Calculated properties

compound, system, method, remark, result
HfN–H-terminated diamond(111) interface, -, r2SCAN meta-GGA, -, areal energy density of the interface 0.11 J m-2
Ag3Sn(100) [Pmmn]/CoSn(0001) [P6/mmm] stack, -, r2SCAN+rVV10, -, ideal work of separation 2.27 J m-2; shortest nearest-neighbor distance across the interface 2.53 angstrom; contact potential difference (CPD) -0.15 eV
"PbHfO3/LaScxIn1−xO3 (x = 0.25) heterojunction, coherently strained to (001)-oriented PbHfO3", -, a dielectric-dependent hybrid + spin-orbit coupling, this method failed a lab check: barrier for electrons, barrier height for electrons going from the first layer to the second layer 1.211 eV
MoTeS/CdI2 vdW heterojunction, -, HSE06 with r2SCAN's spin-orbit shift, -, calculated band gap of the bottom layer 3.116 eV; calculated band gap of the top layer 1.490 eV
"La5Si3 on Si(111), with segregated Ge", -, r2SCAN meta-GGA, -, areal energy density of the interface -0.17 J m-2
Au(111)/NaCl(110) (rock salt type), -, r2SCAN+rVV10, -, separation between the metal and substrate slabs 2.88 angstrom
"β-AlGaO3/β-(AlxGa1−x)2O3 (x = 0.125) heterojunction, coherently strained to (−201)-oriented β-Ga2O3", -, a dielectric-dependent hybrid + spin-orbit coupling, this method failed a lab check: barrier for holes, barrier height for holes going from the first layer to the second layer -0.147 eV
VIr on diamond(110), -, r2SCAN with HSE06 band edges, this method failed its lab check, Schottky barrier Φ_n 4.21 eV; Schottky barrier Φ_p 1.09 eV
TiN(001) contact to Si(001) with indium substituted for silicon at the interface, 1.35×10¹⁴/cm², HSE06 hybrid DFT, an idealized interface; the same calculation in r2SCAN failed its lab check, relative energy when substituting for Si in the bulk-like region of Si (main interface site = 0) 1.87 eV; energy difference ΔE (substitutional site in the 3rd Si atomic plane minus main interfacial site) 1.01 eV; energy on the substitutional site in the first atomic layer of Si relative to the main interface site 0.00 eV
P4mm BaTiO3(210) on P63mc BeO(10-10), -, r2SCAN+rVV10 with HSE06 band edges, -, barrier height for holes going from the film to the substrate 1.46 eV; barrier height for electrons going from the substrate to the film -4.85 eV
Au(100) [Fm-3m]/InSe(0001) [P-6m2] stack, -, r2SCAN+rVV10, this method failed a lab check: work of separation, ideal work of separation 0.59 J m-2
R-3m Sb2Te2Se(0001) on P212121 BaGeO3(001), -, r2SCAN+rVV10, -, ideal work of separation 0.29 J m-2; shortest nearest-neighbor distance across the interface 3.08 angstrom; dipole-induced potential shift at the interface 0.50 eV
a-Ge0.9Be0.1O1.9 gate dielectric on 4H-SiC, -, r2SCAN with hybrid band edges, a learned potential made the glass; this method failed a lab check: barrier for electrons, "conduction band offset (CBO, the insulator relative to the semiconductor) 0.093 eV"
"InxGa1−xAs (x = 0.25)/Al0.3125Ga0.6875As0.4375Sb0.5625 heterojunction, coherently strained to (001)-oriented InP", -, HSE06 + spin-orbit coupling, -, barrier height for electrons going from the first layer to the second layer 0.744 eV; barrier height for holes going from the first layer to the second layer -0.226 eV; calculated band gap of the first layer 0.609 eV; calculated band gap of the second layer 1.127 eV
VN(100) [Fm-3m]/PrBr3(10-11) [P63/m] stack, -, r2SCAN+rVV10, this method failed a lab check: work of separation, ideal work of separation 0.29 J m-2
MoS2(0001) [P63/mmc]/KNdS2(0001) [R-3m] heterostructure, -, r2SCAN+rVV10 with HSE06 band edges, 4f levels left out, barrier height for holes going from the film to the substrate -0.86 eV; barrier height for electrons going from the substrate to the film -2.48 eV
AlGaN2(100) [Pmc21] [wurtzite (11-20)]/CuBSe2(101) [I-42d] heterostructure, -, r2SCAN+rVV10 with HSE06 band edges, -, barrier height for holes going from the film to the substrate -2.08 eV; barrier height for electrons going from the substrate to the film -0.04 eV
CsAgO(110) [I4/m]/ZnGeN2(010) [Pna21] heterostructure, -, r2SCAN+rVV10 with HSE06 band edges, -, barrier height for holes going from the film to the substrate 0.40 eV; barrier height for electrons going from the substrate to the film -0.13 eV
crystalline PdRu gate on a-HfO2, -, r2SCAN meta-GGA, a learned potential made the glass; this method failed its lab check, "effective gate work function φ_m,eff 4.758 eV"
amorphous SiO2/largely crystalline HfO2 with an oxide layer of 75% Lu and 25% Gd, -, r2SCAN meta-GGA, a learned potential made the glass, V_t shift -0.373 V; thickness increase 2.473 angstrom; energy difference ΔE per cation relative to the parent oxide crystal 0.120 eV
Pm-3m NiAl(110) on Pnma LaCrO3(100), -, r2SCAN+rVV10, this method failed a lab check: work of separation, ideal work of separation 1.66 J m-2
Pd(100) [Fm-3m]/Lu2SiO5(11-1) [C2/c] stack, -, r2SCAN+rVV10, -, shortest nearest-neighbor distance across the interface 2.07 angstrom; dipole-induced potential shift at the interface 1.18 eV
"crystalline Ru3Ti gate on a-ZrO2, with 7 interfacial O atoms per nm²", -, r2SCAN meta-GGA, a learned potential made the glass, work function Φ of the detached electrode 4.935 eV; work per unit area to separate the interface without relaxation 3.669 J m-2
Ti5Si3(10-10) [P63/mcm] contact to Y2O3(110) [Ia-3], -, r2SCAN+rVV10 with HSE06 band edges, this method failed a lab check: a barrier's change between two metals on one substrate, Schottky barrier Φ_n 0.87 eV; Schottky barrier Φ_p 4.80 eV